First-principles data

Calculations on Cu2InMnSe4 [I-42m] with PET-OMat-S (machine-learned potential) yield a compression modulus of 56 GPa.